According to r2SCAN meta-GGA, La2Ni2Ag [P4/mbm] has a states at the Fermi level of 0.78 per eV per atom.